First-principles data

Ba$_3$Y$_4$O$_9$ (R3, no. 146), under biaxial strain of -2% in the (10$\bar{1}$0) plane / GGA-PBEsol / m$_e$* 0.55 m_e